Within HSE06, W in an interstitial position in ordered In<sub>0.75</sub>Al<sub>0.25</sub>As in P-43m (ordered phase of the alloy) is found to have a nearest-neighbour W–As distance, charge state +2 of 2.51 Å and a nearest-neighbour W–As distance, charge state +1 of 2.49 Å.